2-QL In2Te3 film (α-In2Se3 prototype) with AcBbA–BcCaB stacking and a tetrahedral–tetrahedral interface, sites lettered from the bottom, anions in capitals by rev-vdW-DF2 with spin-orbit coupling (remark: not checked against measurements; a layer's own planes slip at some shifts, so it may keep its form only by symmetry) -> average electrostatic potential at the top-layer atoms relative to the bottom-layer atoms -42.7 mV
Co_4 on fully CH3-terminated Si(111) (one CH3 on each top Si atom) by r2SCAN+rVV10 (remark: this method missed its lab check; reactions weren't searched for, so a lower one may exist) -> relative energy of the surface-bond-cleaving geometry versus the lowest-lying intact geometry 0.82 eV